monoclinic ZrO2 (P21/c), vacancy of Zr, charge -3, spin 1/2, about C1 symmetry, nucleus: Zr with 7 O at 2.06 to 2.28 Å, 4.08 Å from the atom with the most spin by hybrid DFT (HSE06) (remark: this charge is never the stable one; the isotropic part is numerically unsure by about 3 MHz; the isotropic part lacks core polarization) -> isotropic ⁹¹Zr hyperfine coupling a -10.6 MHz